Calculated properties

Formula  Symmetry  Theory  Lowest optical phonon frequency at Γ (imaginary shown as negative) [cm^-1]
Ag2SnSSe2  Cmc21  PET-MAD-S 1.6 (machine-learned potential)  22.07